Computed values

With DD-r²SCAN + one-dimensional multiphonon theory with HSE06 coupling, we obtain for Bi on Si's site next to interstitial Si in diamond cubic Si (Fd-3m) (net spin 0 μB at charge +1 and 1 μB at charge 0, in a metastable form at charge 0) (remark: from an extrapolated curve; such values missed their lab check badly, and real capture can be far faster) an electron-capture cross section of the +1 charge state at 300 K, direct multiphonon process of 5e-15 cm².